Computed values

We ran a collision-limit estimate on CCSD(T)//PBE0-D3(BJ) with Lindemann falloff on the gas-phase reaction RuH2(PF3)4 → RuH2(PF3)3 + PF3 (remark: not checked against measurements) and found that its log10 of the upper-bound rate coefficient in s⁻¹ (300 °C, 100 Pa N2 buffer gas) is 2.0.

When the gas-phase reaction CH3C(CH3)NCHCH2 → CH3C(CH2)NCHCH2 + H is calculated with a collision-limit estimate on ωB97M-V//PBE0-D3(BJ) with Lindemann falloff (remark: not checked against measurements), the log10 of the upper-bound rate coefficient in s⁻¹ (300 °C, 100 Pa N2 buffer gas) is -16.3.

We ran a collision-limit estimate on CCSD(T)//PBE0-D3(BJ) with Lindemann falloff on the gas-phase reaction CH3CH2NH2 → CH2NH2 + CH3 (remark: not checked against measurements) and found that its log10 of the upper-bound rate coefficient in s⁻¹ (300 °C, 100 Pa N2 buffer gas) is -12.6.

When the gas-phase reaction Ru(PF3)5 → Ru(PF3)4 + PF3 is calculated with a collision-limit estimate on ωB97M(2)//PBE0-D3(BJ) with Lindemann falloff (remark: not checked against measurements), the log10 of the upper-bound rate coefficient in s⁻¹ (300 °C, 100 Pa N2 buffer gas) is 2.5.